- BaAl2Te2Se2 in Pnc2, orthorhombic: PBEsol m_h* (harmonic average over directions) 0.512 m_0, Voigt–Reuss–Hill shear modulus 15.21 GPa, Young's modulus (Voigt–Reuss–Hill average) 38.32 GPa, Hill-averaged Poisson ratio 0.260, longitudinal sound velocity v_l (polycrystalline) 3.181 km/s
- AlGeTe3 in P-31m, trigonal: rVV10 Voigt–Reuss–Hill shear modulus 14.43 GPa, Young's modulus (Voigt–Reuss–Hill average) 37.14 GPa, elastic constant C11 82.49 GPa, elastic constant C12 26.68 GPa, elastic constant C13 10.93 GPa
- CaScAs in P4/nmm, tetragonal: HSE06 calculated VBM–CBM gap 0.00 eV
- γ-CuTi-type TiAg, ε_[110] = +0.8%, uniaxial: PBEsol+DMFT calculated VBM–CBM gap 0.00 eV